[r2SCAN meta-GGA] Ba2K3F8 (Cmmm, No. 65): volume = 19 Å³/atom
[r²SCAN+rVV10] HgSrBaSb2 (Cmc2_1, No. 36): volume = 35 Å³/atom
[r²SCAN+U+rVV10] NiFr2I5 (I4mm, No. 107): volume = 46 Å³/atom
[r2SCAN meta-GGA] Pd6AuAs (C2/m): volume = 15 Å³/atom
[r2SCAN meta-GGA] AlZnPdRh (P4mm, No. 99): volume = 14 Å³/atom
[r2SCAN meta-GGA] Pt4Sc (Imma, No. 74): volume = 16 Å³/atom
[r2SCAN meta-GGA] InY6La (P4/mmm, No. 123): volume = 32 Å³/atom
[r2SCAN meta-GGA] ZnFe2Zr8 (C2/m, No. 12): volume = 20 Å³/atom
[r2SCAN meta-GGA] GaRu3Sc3Ge2 (P-62m, No. 189): volume = 16 Å³/atom
[r²SCAN+U+rVV10] Fe2SrTlBr8 (P1, No. 1): volume = 34 Å³/atom
[r2SCAN meta-GGA] W4ZrSc (F-43m, No. 216): volume = 18 Å³/atom
[r2SCAN meta-GGA] InZnAg (P3m1, No. 156): volume = 19 Å³/atom
[r2SCAN meta-GGA] CoMg2N2 (C2/m, No. 12): volume = 12 Å³/atom
[r²SCAN+rVV10] CdBrCl (R3m): volume = 27 Å³/atom
[r²SCAN+rVV10] Ba7SbSe5 (Cmcm, No. 63): volume = 39 Å³/atom
[r2SCAN meta-GGA] AlCu2PtSc4 (R-3m, No. 166): volume = 18 Å³/atom